{"compound": "LuScO3", "space_group": "R3m", "method": "mBJ", "CBM effective mass [m_0]": 1.00}